Calculated properties

[HSE06+D3] ordered Ga0.875Al0.125Se0.625S0.375 (P3m1, #156), ε_biax = +0.75% in the (0001) plane: volume = 24.3 Å³/atom
[MACE-MPA-0 (machine-learned potential)] CrNiSb2 (P63/mmc, #194), in the NiWSb2 lattice: bulk modulus = 60 GPa
[SCAN+rVV10] O4Sr2Ta (I4/mmm, #139): formation energy = -3.14 eV/atom
[DFT (PBEsol)] As4BGa4Sb (Imm2, #44): volume = 21.8 Å³/atom
[DFT (r2SCAN)] KLaAs (Imm2): longest distance from As to its first shell of neighbours = 3.504 Å
[r2SCAN+D3(BJ)] CTe2 (Pnma): formation energy = 1.12 eV/atom
[vdW-DF-cx] Br9C7N (Fdd2, #43): calculated smallest direct gap = 2.769 eV
[hybrid DFT (HSE06)] AlBaInO4 (I4mm, #107): calculated band gap = 2.64 eV